BaPbH6 in R-3m, at 8 GPa
functional: GGA-PBE
volume per atom: 11.7 Å³/atom

Mg2SnSiO6 in R3
functional: rigid-ion Morse (force field)
shear modulus (VRH average): 74.29 GPa
VRH Young's modulus: 193.5 GPa
stiffness matrix element C11: 328.5 GPa
stiffness matrix element C12: 140.4 GPa
stiffness matrix element C13: 76.68 GPa
stiffness matrix element C33: 252.6 GPa

PbSiBi2 in R3m
functional: rVV10
enthalpy of formation: 0.34 eV per atom

monoclinic Sc5GaN6 in No. 10
functional: SevenNet-l3i5+D3(BJ) (machine-learned potential)
min. optical phonon freq. at Γ (imag. as negative): 85.10 cm⁻¹

TeI, sheet, +1.5% biaxial strain in its plane
functional: PBE+D3
calculated direct gap Eg,dir: 0.764 eV

trigonal Nb2S2SeTe in No. 156
functional: r²SCAN
density of electronic states g(E) within roughly 0.2 eV on either side of the Fermi level: 0.953 states/eV per atom

cubic AlVRe2 in No. 216, -1.5% [001] uniaxial strain
functional: GGA-PBEsol
electronic DOS g(EF): 0.929 states/eV per atom
average band velocity magnitude at EF: 3.729 10⁵ m/s
strain energy Es: 1.135 meV atom⁻¹
uniaxial stress (tension positive): -1.713 GPa

TiMn2 Laves phase, -2.4% (0001) biaxial strain
functional: r²SCAN
density of electronic states g(E) within roughly 0.4 eV on either side of the Fermi level: 0.663 states/eV per atom
spin polarization around the Fermi energy: -16.56 %
maximum site-projected spin moment: 3.288 μB
strain energy Es: 11.42 meV atom⁻¹
mean in-plane normal stress in the tension-positive convention: -5.601 GPa

Al6As2PSb3 in Cm
functional: GGA-PBEsol
shortest P–neighbor distance in the first coordination shell: 2.386 Å
d_max from P to its first coordination shell: 2.453 Å

tetragonal Ba2NbSnO6 in No. 123, -1.5% (001) biaxial strain
functional: GGA-PBE
mean in-plane normal stress in the tension-positive convention: -4.613 GPa

tetragonal LuYAl2O6 in No. 123
functional: r²SCAN
calculated band gap Eg: 3.47 eV

cubic La2TiFeS6 in No. 225
functional: GGA-PBEsol
enthalpy of formation: -1.43 eV per atom